Within rev-vdW-DF2, monoclinic MoSnSe₄ (P2/m) is found to have a heat of formation of -0.33 eV/atom. Within PBEsol, orthorhombic Hf₂LaNaO₆ (Amm2) is found to have a heat of formation of -3.26 eV/atom. Within PBE, monoclinic Sn₄Ge₃C (Pm) is found to have a heat of formation of 0.39 eV/atom. Within LDA, orthorhombic TaBiSe₄ (Cmmm) (remark: doubtful: it includes the strain energy of another functional's geometry) is found to have a heat of formation of -0.29 eV/atom. Within PBEsol, tetragonal PbCs₂BrI₅ (I4mm) is found to have a heat of formation of -1.08 eV/atom. Within LDA, cubic Co₃Al₅ (Im-3m) (remark: doubtful: it includes the strain energy of another functional's geometry) is found to have a heat of formation of -0.40 eV/atom. rhombohedral Sc₂Sb₂Te₃ (R-3m) was studied in LDA, where its heat of formation equals -0.21 eV/atom. Within PBE, trigonal MgGeZn₄O₆ (P3m1) is found to have a heat of formation of -1.50 eV/atom. In4AlP4As (Imm2) was studied in SCAN, where its heat of formation equals -0.39 eV/atom. Ni3CdGe4O8 (Pm) was studied in PW91 (remark: not the ground state; doubtful: it includes the strain energy of another functional's geometry), where its heat of formation equals -0.85 eV/atom. trigonal Mo₂S₃Se (P-3m1) (P-3m1 configuration, 5% heteroatomic pairs) was studied in PBE+D3(BJ), where its heat of formation equals -0.92 eV/atom. Within PBE+U, rhombohedral FeCr₄Li₅O₁₀ (R-3m) is found to have a heat of formation of -2.32 eV/atom. trigonal Al₂SrSi₂ (P-3m1) was studied in SCAN, where its heat of formation equals -0.35 eV/atom. As measured, TaAl (phase not stated) has a formation enthalpy of -19.2 kcal/mol (298 K). Within rev-vdW-DF2, TaAl (Cmmm) is found to have a heat of formation of -0.21 eV/atom. Within SevenNet-0 (machine-learned potential), rhombohedral Mg₂Li₂NP (R3m) is found to have a heat of formation of -0.61 eV/atom. Within SevenNet-0 (machine-learned potential), monoclinic AlGa₂YO₆ (Cm) is found to have a heat of formation of -2.52 eV/atom. tetragonal GaNaSeTe (P4/mmm) was studied in vdW-DF-C09 (remark: doubtful: it includes the strain energy of another functional's geometry), where its heat of formation equals -0.43 eV/atom. Within WC, orthorhombic AsTe₂I (Pmma) is found to have a heat of formation of -0.09 eV/atom. orthorhombic CSi₃O₈ (Cmmm) was studied in PBEsol, where its heat of formation equals -1.91 eV/atom. Within PBE, monoclinic Li₅In₃O₄ (C2/m) is found to have a heat of formation of -1.19 eV/atom. orthorhombic Ti₂ZrHfSe₈ (Pmm2) was studied in MACE-MPA-0 (machine-learned potential), where its heat of formation equals -0.87 eV/atom. rhombohedral PbCs₂Cl₃I₃ (R3m) was studied in PET-OMat-S (machine-learned potential), where its heat of formation equals -1.24 eV/atom. orthorhombic Zr₂O₃S (Pmm2) was studied in PBE, where its heat of formation equals -2.82 eV/atom. Within PBEsol, orthorhombic Ti₂TaZrSi₄ (Cmmm) is found to have a heat of formation of -0.53 eV/atom.